Calculated properties

single Sb atom on freestanding pristine monolayer 1T-SnS$_{2}$, transition state for permeation through the layer; r²SCAN+rVV10 (remark: the spin state depends on the k-mesh); Hirshfeld moment of Sb: 0.02 μB; net spin moment: 1 μB